Calculated properties

hcp metallic lead (P6₃/mmc, hexagonal), starting from hexagonal close packing / WC (remark: doubtful: it includes the strain energy of another functional's geometry) / E − E_fcc: 6.19 meV/atom
bcc gold / HSE12s (remark: doubtful: it includes the strain energy of another functional's geometry) / E − E_fcc: 33.13 meV/atom
body-centered cubic platinum / RPA@r2SCAN (remark: doubtful: it includes the strain energy of another functional's geometry) / E − E_fcc: 73.44 meV/atom
bcc strontium / BLYP (remark: doubtful: the pseudopotential, basis or grid may have caused an error) / E − E_fcc: -49.58 meV/atom
9R copper / GFN1-xTB (tight binding) / E − E_fcc: 0.94 meV/atom
hcp calcium metal (P6₃/mmc, hexagonal) / HSE (remark: doubtful: it includes the strain energy of another functional's geometry) / E − E_fcc: 10.31 meV/atom
Pd (R-3m) / GFN1-xTB (tight binding) / E − E_fcc: 16.86 meV/atom
hcp aluminium / EAM (force field) / E − E_fcc: 19.01 meV/atom